First-principles data

Calculations on 20 µm of 3C-BN, doped to 2e15 cm⁻³ with Golden-rule ionisation rates on PBE orbitals with energies corrected to HSE06 yield a hole ionization threshold of 7.93 eV. With LDA, we obtain for TiC-gated MOS stack of 2.9-nm-thick HfO₂ on 0.4-nm-thick SiO₂ incorporating 3 N at the oxygen plane, 4 Ga at the contact plane and 3 B at the second atomic plane a VT of 0.477 V, a log10 of the gate leakage current density of -8.23 A/cm², a number of channel carriers per unit area of 3.38 10¹²/cm², a metal gate EWF of 4.68 eV and a work of separation (WoS) of 5.17 J m-2.